AgVGe (space group P4/nmm) / BLYP / density of states within about 0.2 eV of the Fermi energy: 0.761 states/eV per atom
NiYLiSi (space group #216), lattice fixed to that of LiYPdSi / LDA / minimum optical phonon frequency ω_min at the Γ point (imaginary modes negative): 129.9 1/cm
Ti2HfSiC4 (space group #156) / TASK / directionally averaged hole effective mass (harmonic mean): 1.176 m_0
C15 Co2Nb, +2% [111] uniaxial strain / HSE06 (remark: without LO-TO splitting) / ω_max(Γ): 383 1/cm
Zn3Hg2CdS6 (space group #156) / Stillinger-Weber (force field) / bulk modulus B: 83 GPa
LaSbO4 (space group #15) / HSE06+BSE / n at 589 nm including e–h interaction: 2.103
Nb2SrBa3O9 (space group #164), biaxially strained by +1.2% in the (0001) plane / HSE06+BSE / ground-state direct-exciton binding energy: 0.709 eV / spectral position of the lowest-energy bright exciton: 3.884 eV / n at 589 nm including e–h interaction: 2.211
Mg3CaSi2 (space group #224) / r2SCAN (remark: doubtful) / directionally averaged hole effective mass (harmonic mean): 0.331 m_0
ScLu3S8 (space group #1) / r2SCAN / crystal density: 5.412 g/cc / mean NN distance: 2.451 Å / unit cell dimension a: 4.804 Å / b: 7.535 Å / c: 8.236 Å / average nearest-neighbor distance at the 7-coordinate Sc site: 2.686 Å
In2Sr3O6 (space group #139), lattice fixed to that of Sr3Ga2O6 / PBEsol / theoretical energy gap: 1.36 eV
ordered Ge0.5Si4.5C (space group #25) / PBEsol / E_f: 0.20 eV per atom
Hf2Sn2PtS10 (space group P-3m1) / HSE06 / theoretical minimum direct band gap: 2.215 eV / directionally averaged hole effective mass (harmonic mean): 2.695 m_0
AlTlSrTeSe3 (space group #39) / PBEsol / VRH shear modulus G: 14.09 GPa / VRH-averaged elastic modulus E: 36.16 GPa / ν_VRH: 0.283 / longitudinal acoustic velocity (polycrystalline average): 2.940 km s⁻¹ / polycrystalline shear wave velocity: 1.617 km s⁻¹ / θ_D from the mean sound velocity: 172.5 K
Bi3LuO4Br4 (space group #107) / r²SCAN+D3(BJ) / effective mass of electrons: 0.31 m_0
AuGePSe (space group #160) / PBEsol / E_f: 0.00 eV per atom
ZnCo4Cr3 (space group #166) / r²SCAN+rVV10 / cell volume per atom: 11.2 Å3/atom
Y2C electride (space group #166) / HSE12s (remark: without LO-TO splitting) / ω_max(Γ): 405 1/cm
Al2AsSb (space group P-4m2), +2.4% biaxial strain in the (001) plane / r²SCANh / theoretical minimum direct band gap: 1.379 eV / energy relative to the unstrained structure: 9.139 meV/atom / avg. in-plane stress (+ = tension): 2.346 GPa
beta-ZrBaP2O8 / HSE06 / theoretical energy gap: 5.76 eV
Ta2O5 (space group #12), +2% biaxial (100) strain at constant perpendicular cell length / r2SCAN / static dielectric constant: 17.0 [measured: unstrained Ta2O5 (phase not stated): static permittivity = 26 (approximate)]
CuAu3 (space group #221), biaxially strained by +2% in the (110) plane / r2SCAN / theoretical energy gap: 0.00 eV [measured: unstrained CuAu3 (ordered L1_2, Pm-3m): band gap = 0 eV (metallic, no gap)]
Pt9NiMn2 (space group #164) / r2SCAN / minimum optical phonon frequency ω_min at the Γ point (imaginary modes negative): -33.75 1/cm
antiperovskite InCo3N / r²SCAN+rVV10 / density of states within about 0.2 eV of the Fermi energy: 0.326 states/eV per atom / spin polarisation of the electronic states near the Fermi level: -48.69 % / largest on-site spin moment: 1.098 μ_B
ordered Al0.5Ga0.5O (space group #44) / r2SCAN / average high-frequency dielectric constant: 4.024 / long-wavelength refractive index n_∞ averaged over polarisation directions: 2.006